Computed values

compound & system & theory & remark & shortest Pt-Pt distance within the cluster [Å] & net Bader charge on the cluster [e] & adhesion energy against the free cluster frozen in this shape (positive if bound) [eV] \\
\hline
a 2-atom Pt cluster on bare Si(100), with buckled dimers (p(2×2)) & lowest form found, including any reaction with the surface & r²SCAN+rVV10 & an atom lies within the surface; it reacts with the surface, and a lower structure may well be missing & 2.93 & -2.67 & 10.77 \\